Simulation summary

With DFT-r2SCAN, we obtain for a substitutional Ti impurity at the Hf site neighboring a Si-on-Hf antisite (Ti<sub>Hf</sub>–Si<sub>Hf</sub>) in tetragonal HfSiO<sub>4</sub> in I4<sub>1</sub>/amd, no. 141 (charge 0, atom: O with 2 Si at 1.65 to 1.72 Å and 1 Ti at 2.69 Å, 1.7 Å from the defect) a net Bader charge on O in the ground state of -1.59 e and a defect-induced change in the Bader charge on oxygen of -0.11 e.